Computed values

Formula & System & Method & Remark & Result \\
\hline
V_O defect in amorphous In-Ga-Zn oxide, In/Ga/Zn = 1/3/2 & O environment 2Ga + 1Zn, 3-site mean & HSE06 & a learned potential made the glass; probably too shallow; leaves out levels buried in the valence band & E_KS − E_CBM for the filled defect level, q = 0 -2.32 eV \\
interstitial H in amorphous Ga2O3 & mean over sites & HSE06 (relaxed in HSE06) & a learned potential made the glass; not checked against measurements; leaves out levels buried in the valence band, so may be too shallow; some of its traps are shallow in r2SCAN, and may ionise in a larger cell & filled Kohn-Sham defect level relative to the conduction band minimum (charge -1, as a hydroxyl beside two trapped electrons) -2.04 eV \\
V_O filled by one H in amorphous InGaZnO4 (cooling rate = 270 K/ps) & 3-site average, local environment 2 In + 2 Zn & HSE06 & a learned potential made the glass; not checked against measurements; leaves out levels buried in the valence band; some of its traps are shallow in r2SCAN, and may ionise in a larger cell & E_KS − E_CBM for the filled defect level, q = -1 -1.26 eV \\
interstitial H in a non-crystalline In-Ga-Zn mixed oxide (In:Ga:Zn = 4:1:1 by moles of metal) & site average & r2SCAN & a learned potential made the glass; not checked against measurements; leaves out levels buried in the valence band, so may be too shallow; some of its traps are shallow in r2SCAN, and may ionise in a larger cell & filled Kohn-Sham defect level relative to the conduction band minimum (charge -1, as a hydroxyl beside two trapped electrons) -0.17 eV \\
O vacancy capturing one H in amorphous In-Ga-O (In:Ga = 1:1) & site average & HSE06 & a learned potential made the glass; not checked against measurements; leaves out levels buried in the valence band, so may be too shallow; some of its traps are shallow in r2SCAN, and may ionise in a larger cell & E_KS − E_CBM for the filled defect level, q = -1 -1.03 eV \\
interstitial H in amorphous In-Ga oxide (In:Ga = 3:1) & mean over sites & HISS & a learned potential made the glass; not checked against measurements; leaves out levels buried in the valence band, so may be too shallow; some of its traps are shallow in r2SCAN, and may ionise in a larger cell & filled Kohn-Sham defect level relative to the conduction band minimum (charge -1, as a hydroxyl beside two trapped electrons) -1.14 eV \\
single hydrogen atom at an oxygen vacancy site in amorphous In-Ga-Zn oxide, cation ratio In:Ga:Zn = 2:1:3 & site average & r2SCAN & a learned potential made the glass; not checked against measurements; leaves out levels buried in the valence band, so may be too shallow; some of its traps are shallow in r2SCAN, and may ionise in a larger cell & E_KS − E_CBM for the filled defect level, q = -1 -0.07 eV \\
single hydrogen atom at an oxygen vacancy site in amorphous In-Ga-Zn oxide, cation ratio In:Ga:Zn = 1:1:4 & site-averaged (3 sites), 4 Zn around each site & HSE06 & a learned potential made the glass; not checked against measurements; leaves out levels buried in the valence band; some of its traps are shallow in r2SCAN, and may ionise in a larger cell & E_KS − E_CBM for the filled defect level, q = -1 -0.73 eV \\
an O vacancy holding one H in amorphous In-Ga oxide (In:Ga = 2:1) & mean over sites & DD-PBE0 & a learned potential made the glass; not checked against measurements; leaves out levels buried in the valence band, so may be too shallow; some of its traps are shallow in r2SCAN, and may ionise in a larger cell & E_KS − E_CBM for the filled defect level, q = -1 -1.38 eV \\
single hydrogen atom at an oxygen vacancy site in amorphous In-Ga-Zn oxide, cation ratio In:Ga:Zn = 3:1:1 & site average & HISS & a learned potential made the glass; not checked against measurements; leaves out levels buried in the valence band, so may be too shallow; some of its traps are shallow in r2SCAN, and may ionise in a larger cell & E_KS − E_CBM for the filled defect level, q = -1 -1.18 eV \\
interstitial H in a non-crystalline In-Ga-Zn mixed oxide (In:Ga:Zn = 2:2:1 by moles of metal) & site average & HSE06 (relaxed in HSE06) & a learned potential made the glass; not checked against measurements; leaves out levels buried in the valence band, so may be too shallow; some of its traps are shallow in r2SCAN, and may ionise in a larger cell & filled Kohn-Sham defect level relative to the conduction band minimum (charge -1, as a hydroxyl beside two trapped electrons) -1.09 eV \\
O vacancy capturing one H in amorphous In-Zn-O (In:Zn = 1:5) & site-averaged (7 sites), 4 Zn around each site & HSE06 & a learned potential made the glass; not checked against measurements; leaves out levels buried in the valence band; some of its traps are shallow in r2SCAN, and may ionise in a larger cell & E_KS − E_CBM for the filled defect level, q = -1 -0.42 eV \\
interstitial H in a non-crystalline In-Ga-Zn mixed oxide (In:Ga:Zn = 3:2:1 by moles of metal) & site average & HSE06 (relaxed in HSE06) & a learned potential made the glass; not checked against measurements; leaves out levels buried in the valence band, so may be too shallow; some of its traps are shallow in r2SCAN, and may ionise in a larger cell & filled Kohn-Sham defect level relative to the conduction band minimum (charge -1, as a hydroxyl beside two trapped electrons) -0.88 eV \\
O vacancy capturing one H in amorphous In-Ga-O (In:Ga = 1:2) & site average & HISS & a learned potential made the glass; not checked against measurements; leaves out levels buried in the valence band, so may be too shallow; some of its traps are shallow in r2SCAN, and may ionise in a larger cell & E_KS − E_CBM for the filled defect level, q = -1 -1.75 eV \\
V_O defect in amorphous In-Ga-Zn oxide, In/Ga/Zn = 1/3/6 & site average & DD-PBE0 & a learned potential made the glass; may be too deep; leaves out levels buried in the valence band, so may be too shallow; some of its traps are shallow in r2SCAN, and may ionise in a larger cell & E_KS − E_CBM for the filled defect level, q = 0 -2.65 eV \\
O vacancy capturing one H in amorphous Ga-Zn-O (Ga:Zn = 2:1) & site average & HSE06 (relaxed in HSE06) & a learned potential made the glass; not checked against measurements; leaves out levels buried in the valence band, so may be too shallow; some of its traps are shallow in r2SCAN, and may ionise in a larger cell & E_KS − E_CBM for the filled defect level, q = -1 -1.75 eV \\